First-principles data

DLPNO-CCSD(T)/CBS//B3LYP-D4 plus ωB97M-V/SMD solvation predicts that the aqueous cleavage of the Ge-Cl bond of Ge(OH)3-Cl by OH⁻ (3 further explicit waters, etchant at 1 mol/L, associative path) (remark: this method missed its lab check; in ωB97M-V/SMD it lies below a neighboring minimum, so is no barrier from that side) has a free energy of the Ge–O bond-forming transition state TS1 relative to the isolated reactants at 25 °C of 5.8 kJ mol⁻¹, a G(TS2) − G(separated reactants) for H transfer at 25 °C of 21.4 kJ mol⁻¹ and a relative Gibbs energy of transition state 3 (Ge-Cl cleavage and 2 H transfers, separated reactants = 0, 25 °C) of 21.1 kJ mol⁻¹. transition-state theory on optB88-vdW//r2SCAN+rVV10 predicts that the reaction RuO4 → RuO3* + O* at a full inhibitor layer of acetic acid (bound by AcOH → C2H3O2* + ½ H2; 6.7 per nm²), less one molecule per cell, on clean copper (111) surface (supercell area 1.48 nm², p_gas = 10 Pa) (remark: not checked against measurements; the inhibitors move aside, over an unknown barrier; the product can fall back, so it assumes a further step that takes 1 s; with estimated vibrations) has a log10(net TOF / s⁻¹) at 150 °C, without competing reactions of -13.8, a log10(net TOF / s⁻¹) at 250 °C, without competing reactions of -11.0 and a log10(net TOF / s⁻¹) at 350 °C, without competing reactions of -9.2. harmonic transition-state theory on optB88-vdW//rev-vdW-DF2 gives the reaction AlCpCl* → AlCl* + (Cp)* on Al-terminated RuAl(100) (remark: the same calculation in rev-vdW-DF2 missed its lab check on barriers; no saddle, and the path may rise further) a log10 of the forward rate constant in s⁻¹ at 200 °C of 9.4, a log10 of the forward rate constant in s⁻¹ at 300 °C of 9.8, a log10 of the forward rate constant in s⁻¹ at 400 °C of 10.1 and a common logarithm of the rate constant of the back reaction in s⁻¹ per site, at 300 °C and unit coverages of 9.3. rev-vdW-DF2 gives B₂Ta₃ [P4/mbm] a mean atomic volume of 13 Å^3/atom. B2GP-PLYP-D3(BJ)//ωB97X-D3(BJ) gives the gas-phase dissociative ionization e⁻ + MoMeCl5 → MoMeCl4⁺ (rearranged) + Cl + 2 e⁻ (remark: not checked against measurements) a thermodynamic threshold energy at 0 K of 9.74 eV. transition-state theory on r2SCAN+rVV10 gives the reaction Hf(NMe2)4 → C8H23HfN4* + H* (by C-H scission; Hf(NMe2)4 = tetrakis(dimethylamido)hafnium) at a full inhibitor layer of benzenethiol (bound by PhSH → C6H5* + S* + ½ H2; 1.9 per nm²), less one molecule per cell, on clean ruthenium (0001) surface (supercell area 1.57 nm², p_gas = 10 Pa) (remark: not checked against measurements; with estimated vibrations) an Arrhenius Ea of the reaction from the adsorbed state at 250 °C of 0.49 eV, a base-10 logarithm of the Arrhenius A factor for reaction from the adsorbed precursor state in s⁻¹ at 250 °C of 13.1, a base-10 logarithm of the unimolecular rate constant from the adsorbed state in s⁻¹ at 250 °C of 8.4, a lg(k_rev/s⁻¹), T = 250 °C of 3.5 and a log10 of the reactive sticking coefficient at 250 °C of 0.0. B2GP-PLYP-D3(BJ)//ωB97X-D3(BJ) predicts that the gas-phase dissociative electron attachment e⁻ + PCl2(SMe) → PCl(SMe)⁻ + Cl (remark: not checked against measurements) has a thermodynamic threshold energy at 0 K of 1.51 eV. scalar-relativistic r2SCAN predicts that a neutral Nb atom interacting with a neutral Ta atom in vacuum (most stable electronic state found, plus sign indicates excess positive charge on the Ta side) has a permanent dipole moment (PDM) at R = 0.8 Å of 0.22 D, a permanent dipole moment (PDM) at R = 0.9 Å of -0.24 D, a permanent dipole moment (PDM) at R = 1 Å of -0.44 D, a permanent dipole moment (PDM) at R = 1.1 Å of -0.43 D, a permanent dipole moment (PDM) at R = 1.2 Å of -0.32 D and a permanent dipole moment (PDM) at R = 1.3 Å of -0.18 D. HSE06 on r2SCAN geometries gives an O atom (bonded to 1 Ga and 3 Zn; 3.32 Å from the defect) at an O vacancy (charge +2; the missing O was bonded to 1 In, 2 Ga and 1 Zn; nearest metals In at 2.3 Å, Zn at 2.3 Å, Ga at 2.4 Å, Ga at 2.7 Å and Ga at 2.9 Å) in amorphous InGaZnO₄ (remark: such values missed their lab check; a learned potential made the glass; includes a lasting rearrangement of the glass) a C_Q(¹⁷O) of -3.99 MHz. r²SCAN predicts that Nb on Ti's site in rock-salt TiN [Fm-3m] (remark: not checked against measurements) has a diagonal component of the isotropic elastic dipole tensor, P11 = P22 = P33 (positive for lattice expansion) of 5.1 eV. r2SCAN-D4//ωB97X-D3(BJ) predicts that the gas-phase dissociative ionization e⁻ + TeMe(CF3) → TeMe + CF3⁺ + 2 e⁻ (remark: not checked against measurements) has a thermodynamic threshold energy at 0 K of 11.21 eV. rev-vdW-DF2//r2SCAN+rVV10 gives the etch step (*Ge)(*Si)SiCl2 + HCl(g) → (*Ge)SiCl3 + *SiH (HCl breaking the Si-Si back bond; once the site has reacted with 1 Cl2) on (100)-(2×1) Si₀.₅Ge₀.₅ with one Cl on each dimer atom (A = 1.22 nm² per surface cell) (remark: not checked against measurements; includes the strain of a crowded layer; one random arrangement of the alloy) an adsorption energy of the reactant in the initial state, negative when bound of -0.16 eV and a product energy with respect to the separated reactants of -0.88 eV. ωB97M-V gives the gas-phase reaction Se(NMe2)2 + H2O → Se(NMe2)(OH) + HNMe2 (remark: not checked against measurements; the barrier from the reactants' complex may be much higher) a ΔH‡ (298 K), one step, relative to separated reactants of 154.4 kJ mol⁻¹, a one-step free-energy barrier at T = 298 K and p = 1 bar, measured from the isolated reactants of 195 kJ mol⁻¹, a one-step free-energy barrier at T = 500 K and p = 1 bar, measured from the isolated reactants of 223 kJ mol⁻¹, a one-step free-energy barrier at T = 700 K and p = 1 bar, measured from the isolated reactants of 252 kJ mol⁻¹ and a S(TS) − ΣS(separated reactants) at 298 K and 1 bar, one step of -135 J/(mol K). r2SCAN on HSE06 geometries predicts that a Tc(Si) center in low quartz (silicon dioxide) (charge +2, spin 1/2, about C2 symmetry, nucleus: O with 2 Si at 1.58 to 1.63 Å, 4.1 Å from the atom with the most spin, mean of 2 alike) has a ¹⁷O CQ of -5.26 MHz and an integrated spin magnetization in the atom's Voronoi volume of 0.004 electrons. RPBE//rev-vdW-DF2 predicts that the reaction C2H6* → 2 CH3* on Mo/N-terminated β-Mo2N(001) has an apparent activation energy relative to the gas-phase reactant of 2.90 eV. LDA gives a bilayer of α-In2Se3-type Ga2S3 (fourfold side down) in AbBcA BaAcB stacking (anion positions in capital letters, lowest atomic plane first) (remark: not checked against measurements) a valence band edge Ev relative to the vacuum above the top surface of -6.927 eV and a vacuum-aligned CBM (top-side vacuum reference) of -6.641 eV.